First-principles data

interstitial O near the interface of amorphous SiO2 on amorphous InGaZnO4 (model 2), 4.0 Å into the amorphous InGaZnO4 from interface 2, bonded to 2 In + 1 Zn at charge +2, bonded to 2 In + 1 Zn at charge -2 by HISS (remark: one site in one model; a metastable level in HSE06; the glass itself may hold the carrier; the defect moves or rebonds away from this site; not converged with the cell's size; its depth differs with its charge; the same calculation in HSE06 missed its lab check) => trap energy E_T − E_V for the 0/-1 transition, with respect to the a-InGaZnO4 valence band 2.71 eV